Q: What does PBE0-D3(BJ)//ωB97X-D3(BJ) give for the gas-phase reaction Sb(N(CH3)2)3 + Cl → Sb(CH3NCH2)(N(CH3)2)2 + HCl?
A: The ΔH of reaction at 298 K is -60.5 kJ/mol.

Task: estimate the ωB97M-V//ωB97X-D3(BJ) result for the gas-phase ligand exchange RuCl4 + AlH(CH3)2 → RuHCl3 + Al(CH3)2Cl (remark: not checked against measurements; a ground state's spin is unsure).
Answer: ΔH of reaction at 298 K -159.0 kJ/mol, reaction free energy ΔG at 100 °C and 1 bar -162.9 kJ/mol, reaction free energy ΔG at 200 °C and 1 bar -164.3 kJ/mol, reaction free energy ΔG at 300 °C and 1 bar -165.7 kJ/mol and reaction free energy ΔG at 400 °C and 1 bar -167.1 kJ/mol

Task: estimate the PW6B95-D3(BJ)//ωB97X-D3(BJ) result for the gas-phase silylation Hf(N(CH3)2)3Cp + SiH4 → Hf(N(CH3)2)3(SiH3) + CpH (remark: not checked against measurements).
Answer: ΔH of reaction at 298 K 166.9 kJ/mol

Q: What does ωB97M-V//ωB97X-D3(BJ) give for the bimolecular gas-phase exchange SiF4 + TiCl4 → SiClF3 + TiCl3F (remark: not checked against measurements)?
A: The ΔH of reaction at 298 K is 26.0 kJ/mol, the reaction free energy ΔG at 100 °C and 1 bar is 16.6 kJ/mol, the reaction free energy ΔG at 200 °C and 1 bar is 14.0 kJ/mol, the reaction free energy ΔG at 300 °C and 1 bar is 11.2 kJ/mol and the reaction free energy ΔG at 400 °C and 1 bar is 8.4 kJ/mol.

Q: What does PW6B95-D3(BJ)//ωB97X-D3(BJ) give for the gas-phase silylation HfI4 + SiH2Cl2 → Hf(SiHCl2)I3 + HI (remark: not checked against measurements; an atom bridges the metal and another atom in the product)?
A: The ΔH of reaction at 298 K is 171.5 kJ/mol.

Q: What does r2SCAN-D4//ωB97X-D3(BJ) give for the gas-phase oxidative addition Ir(C2H4)(acac) + CH3OH → IrH(C2H4)(CH3O)(acac), acac = pentane-2,4-dionate (acac: acetylacetonate) (remark: the same calculation in ωB97M-V missed its lab check on transition metals' reaction enthalpies)?
A: The ΔH of reaction at 298 K is -139.5 kJ/mol.

Task: estimate the PW6B95-D3(BJ)//ωB97X-D3(BJ) result for the gas-phase abstraction TaH3Cp2 + NH2 → TaH2Cp2 + NH3 (remark: the same calculation in ωB97M-V missed its lab check on transition metals' reaction enthalpies; strong spin-orbit coupling is left out).
Answer: ΔH of reaction at 298 K -181.1 kJ/mol

Q: What does r2SCAN-D4//ωB97X-D3(BJ) give for the gas-phase abstraction Ni(EtCp)2 + CH3 → Ni(cyclo[C(CH2CH2)CHCHCHCH])(EtCp) + CH4 (remark: the same calculation in ωB97M-V missed its lab check on transition metals' reaction enthalpies)?
A: The ΔH of reaction at 298 K is -50.7 kJ/mol.